Simulation summary

Crystal; System; Theory; Remark; ΔE vs. stoichiometric interface (ref. O₂, 0 K, no correction) [eV per O added]
a shorted capacitor of polar (Pca21) ZrO2 (111) between Ru(0001) electrodes; 6 cation planes thick, hcp Ru strained to fit the film, abrupt single-domain model, polarization counted from cubic fluorite, with 1/2 O added for each outermost cation at its top interface, polarized away from the top interface; PBEsol on r2SCAN+rVV10 geometries; "not checked against measurements; includes any change in the interface's reconstruction"; -2.31
polar orthorhombic Hf₀.₅Zr₀.₅O₂(001) thin film (space group Pca2_1) with silicon-terminated CoSi₂(001) top and bottom electrodes shorted together; 8 cation planes thick, ordered alloy, fluorite-type CoSi2 strained to fit the film, abrupt single-domain model, polarization counted from cubic fluorite, with 1 O added for each outermost cation at its top interface, polarized away from the top interface; r2SCAN+rVV10; "not checked against measurements; the electrode is strained by up to 5.1%; includes any change in the interface's reconstruction"; -4.47
polar orthorhombic Hf₀.₅Zr₀.₅O₂(111) thin film (space group Pca2_1) with rhodium (111) top and bottom electrodes shorted together; 6 cation planes thick, ordered alloy, fcc Rh strained to fit the film, abrupt single-domain model, polarization counted from cubic fluorite, with 1/2 O added for each outermost cation at its top interface, polarized away from the top interface; LDA on r2SCAN+rVV10 geometries; "not checked against measurements; includes any change in the interface's reconstruction"; -2.08
short-circuited TiN(111)/ZrO₂(001)/TiN(111) capacitor with a polar Pca2_1 film and Ti-terminated electrodes; 8 cation planes thick, rock-salt TiN strained to fit the film, abrupt single-domain model, polarization counted from cubic fluorite, with 1 O added for each outermost cation at its top interface, polarized away from the top interface; spin-polarized r2SCAN+rVV10 on geometries relaxed without spin; "not checked against measurements; includes any change in the interface's reconstruction"; -5.29